Calculations on Pb5MgSSe5 [#10] ((001) biaxial strain, ε = +3%) with HSE yield a volume of 28.3 Å³/atom.